Calculated properties

1. CsCuNpS3 (Cmcm): r²SCAN+rVV10 mean on-site interatomic force constant (IFC) for Cs 34 N/m, mean on-site interatomic force constant (IFC) for Cu 77 N/m, mean on-site interatomic force constant (IFC) for Np 213 N/m, mean on-site interatomic force constant (IFC) for S 112 N/m
2. CaHfO8V2 (I-4m2): r2SCAN mean on-site interatomic force constant (IFC) for Ca 168 N/m, mean on-site interatomic force constant (IFC) for Hf 261 N/m, mean on-site interatomic force constant (IFC) for V 804 N/m, mean on-site interatomic force constant (IFC) for O 252 N/m
3. Co3Ga2Ge (Cmmm): r2SCAN mean on-site interatomic force constant (IFC) for Co 118 N/m, mean on-site interatomic force constant (IFC) for Ga 150 N/m, mean on-site interatomic force constant (IFC) for Ge 166 N/m
4. erbium aluminum borate (ErAl3(BO3)4) (R32): r2SCAN mean on-site interatomic force constant (IFC) for Er 212 N/m, mean on-site interatomic force constant (IFC) for Al 323 N/m, mean on-site interatomic force constant (IFC) for B 647 N/m, mean on-site interatomic force constant (IFC) for O 383 N/m
5. VAu4 (I4/m): r2SCAN mean on-site interatomic force constant (IFC) for V 96 N/m, mean on-site interatomic force constant (IFC) for Au 110 N/m
6. Sr2Mn2SnO8 (C2/m): r²SCAN+U mean on-site interatomic force constant (IFC) for Sr 142 N/m, mean on-site interatomic force constant (IFC) for Mn 424 N/m, mean on-site interatomic force constant (IFC) for Sn 425 N/m, mean on-site interatomic force constant (IFC) for O 205 N/m
7. GeHf3O8 (I-42m): r2SCAN mean on-site interatomic force constant (IFC) for Hf 367 N/m, mean on-site interatomic force constant (IFC) for Ge 524 N/m, mean on-site interatomic force constant (IFC) for O 255 N/m
8. N7P4Rb (Pnma): r2SCAN mean on-site interatomic force constant (IFC) for Rb 50 N/m, mean on-site interatomic force constant (IFC) for P 787 N/m, mean on-site interatomic force constant (IFC) for N 475 N/m
9. GaI3 (P21/c): r²SCAN+rVV10 mean on-site interatomic force constant (IFC) for Ga 143 N/m, mean on-site interatomic force constant (IFC) for I 68 N/m
10. B4Rh4Sm (P4_2/nmc): r2SCAN mean on-site interatomic force constant (IFC) for Sm 130 N/m, mean on-site interatomic force constant (IFC) for Rh 202 N/m, mean on-site interatomic force constant (IFC) for B 139 N/m
11. trirutile-type nickel antimonate: r²SCAN+U mean on-site interatomic force constant (IFC) for Ni 216 N/m, mean on-site interatomic force constant (IFC) for Sb 566 N/m, mean on-site interatomic force constant (IFC) for O 255 N/m
12. Be3Al2Si6O18 beryl: r2SCAN mean on-site interatomic force constant (IFC) for Be 236 N/m, mean on-site interatomic force constant (IFC) for Al 313 N/m, mean on-site interatomic force constant (IFC) for Si 804 N/m, mean on-site interatomic force constant (IFC) for O 389 N/m
13. Ge3Mo5 (I4/mcm): r2SCAN mean on-site interatomic force constant (IFC) for Mo 188 N/m, mean on-site interatomic force constant (IFC) for Ge 197 N/m
14. FKO6Te3 (R-3): r2SCAN mean on-site interatomic force constant (IFC) for K 32 N/m, mean on-site interatomic force constant (IFC) for Te 405 N/m, mean on-site interatomic force constant (IFC) for O 194 N/m, mean on-site interatomic force constant (IFC) for F 48 N/m
15. Ca3Ga2P4 (C2/c): r2SCAN mean on-site interatomic force constant (IFC) for Ca 72 N/m, mean on-site interatomic force constant (IFC) for Ga 144 N/m, mean on-site interatomic force constant (IFC) for P 131 N/m
16. thiospinel CuS4Ti2 (Fd-3m): r2SCAN mean on-site interatomic force constant (IFC) for Cu 97 N/m, mean on-site interatomic force constant (IFC) for Ti 115 N/m, mean on-site interatomic force constant (IFC) for S 149 N/m
17. yttrium scandate (YScO3) (Ibca): r2SCAN mean on-site interatomic force constant (IFC) for Y 281 N/m, mean on-site interatomic force constant (IFC) for Sc 224 N/m, mean on-site interatomic force constant (IFC) for O 176 N/m
18. Co2Cs3F9 (C2/c): r²SCAN+U mean on-site interatomic force constant (IFC) for Cs 36 N/m, mean on-site interatomic force constant (IFC) for Co 341 N/m, mean on-site interatomic force constant (IFC) for F 100 N/m
19. F6NiTi (R-3): r²SCAN+U mean on-site interatomic force constant (IFC) for Ni 225 N/m, mean on-site interatomic force constant (IFC) for Ti 492 N/m, mean on-site interatomic force constant (IFC) for F 141 N/m
20. hydrogen iodide (HI) (C2/c): r²SCAN+rVV10 mean on-site interatomic force constant (IFC) for H 85 N/m, mean on-site interatomic force constant (IFC) for I 104 N/m
21. NiCr3(SO4)6 (R3): r²SCAN+U mean on-site interatomic force constant (IFC) for Ni 187 N/m, mean on-site interatomic force constant (IFC) for Cr 363 N/m, mean on-site interatomic force constant (IFC) for S 1125 N/m, mean on-site interatomic force constant (IFC) for O 366 N/m
22. Ba2CoSbO6 (I4/mmm): r²SCAN+U mean on-site interatomic force constant (IFC) for Ba 125 N/m, mean on-site interatomic force constant (IFC) for Co 193 N/m, mean on-site interatomic force constant (IFC) for Sb 515 N/m, mean on-site interatomic force constant (IFC) for O 159 N/m
23. AgCu2PS4 (I-42m): r2SCAN mean on-site interatomic force constant (IFC) for Ag 49 N/m, mean on-site interatomic force constant (IFC) for Cu 58 N/m, mean on-site interatomic force constant (IFC) for P 298 N/m, mean on-site interatomic force constant (IFC) for S 157 N/m
24. Mn4SiO7 (P63): r²SCAN+U mean on-site interatomic force constant (IFC) for Mn 212 N/m, mean on-site interatomic force constant (IFC) for Si 710 N/m, mean on-site interatomic force constant (IFC) for O 230 N/m
25. half-Heusler titanium nickel tin: r2SCAN mean on-site interatomic force constant (IFC) for Ti 151 N/m, mean on-site interatomic force constant (IFC) for Ni 167 N/m, mean on-site interatomic force constant (IFC) for Sn 187 N/m
26. LiNi2P2 (I4/mmm): r2SCAN mean on-site interatomic force constant (IFC) for Li 21 N/m, mean on-site interatomic force constant (IFC) for Ni 143 N/m, mean on-site interatomic force constant (IFC) for P 206 N/m
27. Nd2NiMnO6 (P21/c): r²SCAN+U mean on-site interatomic force constant (IFC) for Nd 203 N/m, mean on-site interatomic force constant (IFC) for Ni 225 N/m, mean on-site interatomic force constant (IFC) for Mn 461 N/m, mean on-site interatomic force constant (IFC) for O 185 N/m
28. GeSi (Pmma): r2SCAN mean on-site interatomic force constant (IFC) for Ge 199 N/m, mean on-site interatomic force constant (IFC) for Si 208 N/m
29. H6MgO16S4 (P2_1/c): r²SCAN+rVV10 mean on-site interatomic force constant (IFC) for Mg 157 N/m, mean on-site interatomic force constant (IFC) for H 198 N/m, mean on-site interatomic force constant (IFC) for S 1306 N/m, mean on-site interatomic force constant (IFC) for O 437 N/m
30. quadruple perovskite Cu3Fe4O12Y (Im-3): r²SCAN+U mean on-site interatomic force constant (IFC) for Y 108 N/m, mean on-site interatomic force constant (IFC) for Cu 360 N/m, mean on-site interatomic force constant (IFC) for Fe 243 N/m, mean on-site interatomic force constant (IFC) for O 206 N/m
31. Ca5Ge3O11 (P-1): r2SCAN mean on-site interatomic force constant (IFC) for Ca 133 N/m, mean on-site interatomic force constant (IFC) for Ge 590 N/m, mean on-site interatomic force constant (IFC) for O 228 N/m
32. germanium monoxide (GeO) (Pmn2_1): r²SCAN+rVV10 mean on-site interatomic force constant (IFC) for Ge 202 N/m, mean on-site interatomic force constant (IFC) for O 175 N/m